Computed values

Compound	Method	Remark	Result
IrCl(CO)3* + Si(CH3)3* → Ir(CO)3* + SiCl(CH3)3* on Ir(111)	harmonic transition-state theory on r2SCAN+rVV10//rev-vdW-DF2	the same calculation in rev-vdW-DF2 missed its lab check on barriers	log10 k_fwd (s⁻¹ per site, unit coverages) at 200 °C -3.4; log10 k_fwd (s⁻¹ per site, unit coverages) at 300 °C -0.6; log10 k_fwd (s⁻¹ per site, unit coverages) at 400 °C 1.4; common logarithm of the rate constant of the back reaction in s⁻¹ per site, at 300 °C and unit coverages 4.6
reaction Mo((CH3)3CN)2(N(CH3)2)2* → Mo(CH3C(CH2)(CH3)N)((CH3)3CN)(N(CH3)2)2* + H* on Si-terminated tetragonal MoSi2(112)	harmonic transition-state theory on rev-vdW-DF2	this method missed its lab check on barriers	log10 kf(200 °C) in s⁻¹ -6.2; log10 kf(300 °C) in s⁻¹ -2.9; log10 kf(400 °C) in s⁻¹ -0.6; common logarithm of the rate constant of the back reaction in s⁻¹ per site, at 300 °C and unit coverages -6.7; common logarithm of the reaction probability per molecule striking the surface from the gas at 300 °C -0.2
decomposition of adsorbed HCN to adsorbed CH and adsorbed N on silicon-terminated HfSi(210) (indexed with b < c < a)	harmonic transition-state theory on r2SCAN+rVV10//rev-vdW-DF2	the same calculation in rev-vdW-DF2 missed its lab check on barriers	log10 kf(200 °C) in s⁻¹ 4.5; log10 kf(300 °C) in s⁻¹ 6.0; log10 kf(400 °C) in s⁻¹ 7.1; common logarithm of the rate constant of the back reaction in s⁻¹ per site, at 300 °C and unit coverages -2.5; common logarithm of the reaction probability per molecule striking the surface from the gas at 300 °C 0.0
reaction Mo(cyclo[C(CH2)CHCHCHCHCH])(PhMe)* → Mo(PhMe)* + cyclo[C(CH2)CHCHCHCHCH]* on Mo(110)	harmonic transition-state theory on RPBE//rev-vdW-DF2	the saddle has no imaginary mode on a rigid slab; the barrier may be far too high, as the path may not begin at the reactant's lowest pose	log10 kf(200 °C) in s⁻¹ 1.5; log10 kf(300 °C) in s⁻¹ 3.7; log10 kf(400 °C) in s⁻¹ 5.2; common logarithm of the rate constant of the back reaction in s⁻¹ per site, at 300 °C and unit coverages -3.1
dissociation of adsorbed AlH2Cl into adsorbed AlH2 and Cl on Ru(0001)	harmonic transition-state theory on r2SCAN+rVV10//rev-vdW-DF2	the same calculation in rev-vdW-DF2 missed its lab check on barriers; the saddle is mainly another motion than the bond's breaking	log10 kf(200 °C) in s⁻¹ 3.9; log10 kf(300 °C) in s⁻¹ 5.3; log10 kf(400 °C) in s⁻¹ 6.4; common logarithm of the rate constant of the back reaction in s⁻¹ per site, at 300 °C and unit coverages 8.7; common logarithm of the reaction probability per molecule striking the surface from the gas at 300 °C 0.0
Al(CH3)2(ads) → Al(CH3)(ads) + CH3(ads) on Ni(111)	harmonic transition-state theory on rev-vdW-DF2	this method missed its lab check on barriers	log10 kf(200 °C) in s⁻¹ 12.2; log10 kf(300 °C) in s⁻¹ 12.3; log10 kf(400 °C) in s⁻¹ 12.3; common logarithm of the rate constant of the back reaction in s⁻¹ per site, at 300 °C and unit coverages 8.1
dissociation of adsorbed SiHCl into adsorbed SiCl and H on Cu(111)	harmonic transition-state theory on optB88-vdW//rev-vdW-DF2	the same calculation in rev-vdW-DF2 missed its lab check on barriers	log10 kf(200 °C) in s⁻¹ 10.1; log10 kf(300 °C) in s⁻¹ 10.5; log10 kf(400 °C) in s⁻¹ 10.9; common logarithm of the rate constant of the back reaction in s⁻¹ per site, at 300 °C and unit coverages 10.4
Ni(CO)3* dissociation to Ni(CO)2* and CO* on the mixed Ni/Si termination of NiSi(010) (b < a < c setting)	harmonic transition-state theory on RPBE//rev-vdW-DF2	-	log10 kf(200 °C) in s⁻¹ 11.8; log10 kf(300 °C) in s⁻¹ 12.1; log10 kf(400 °C) in s⁻¹ 12.2; common logarithm of the rate constant of the back reaction in s⁻¹ per site, at 300 °C and unit coverages 8.1
surface step SiClI(ads) → SiCl(ads) + I(ads) on CsCl-structured RuSi(110) with mixed Ru/Si termination	harmonic transition-state theory on rev-vdW-DF2	this method missed its lab check on barriers	log10 kf(200 °C) in s⁻¹ 11.8; log10 kf(300 °C) in s⁻¹ 11.9; log10 kf(400 °C) in s⁻¹ 11.9; common logarithm of the rate constant of the back reaction in s⁻¹ per site, at 300 °C and unit coverages 8.1
Mo(NH2)(ad) → Mo(NH)(ad) + H(ad) on β-Mo2N(001) (Mo/N-terminated)	harmonic transition-state theory on RPBE//rev-vdW-DF2	-	log10 kf(200 °C) in s⁻¹ 1.7; log10 kf(300 °C) in s⁻¹ 3.8; log10 kf(400 °C) in s⁻¹ 5.2
Rh(CH2CHCH2)3(a) → Rh(CH2CHCH2)2(CH2CHCH)(a) + H(a) on RhAl(110)-Al/Rh	harmonic transition-state theory on RPBE//rev-vdW-DF2	the barrier may be too low, as DFT didn't follow the whole path; the reactant is unbound in this method, so this means little	log10 kf(200 °C) in s⁻¹ 6.4; log10 kf(300 °C) in s⁻¹ 7.6; log10 kf(400 °C) in s⁻¹ 8.4
the reaction TiCl2* + H* → TiCl* + HCl* on N/Ti-terminated TiN(100)	harmonic transition-state theory on rev-vdW-DF2	this method missed its lab check on barriers; the saddle is only one stage's, and another may be higher; freeing the products takes more than this barrier; DFT didn't follow the whole path; a reactant or product has no intact minimum	log10 k_fwd (s⁻¹ per site, unit coverages) at 200 °C -15.0; log10 k_fwd (s⁻¹ per site, unit coverages) at 300 °C -9.8; log10 k_fwd (s⁻¹ per site, unit coverages) at 400 °C -6.2